r2SCAN+U gives Ge1 O38 W18 in P3 a magnetic moment of 0.00 μB per atom. r2SCAN+U predicts that Fe1 O8 V3 in P1 has a lowest optical vibration at Γ of 137 cm⁻¹. DFT-PBEsol predicts that the (111) surface of TmH2 in Fm-3m has a work function of 3.06 eV. DFT-r2SCAN gives B4 Ca1 in P4/mbm a formation energy of -0.47 eV per atom.